First-principles data

Calculations on the reaction N-SiH2I* + NH2 → N-SiH2(NH2)* + I (ligand's substitution by a radical; following N-H* + SiH2I2 → N-SiH2I* + HI; the grafted Si is bonded to one NH of the surface) on β-Si3N4(0001) with respective NH2 and NH surface densities of 6.0 and 6.0 nm⁻² (1.50 nm² cell) with r2SCAN+rVV10 yield a length of the new Si-N bond in the product of 1.73 Å.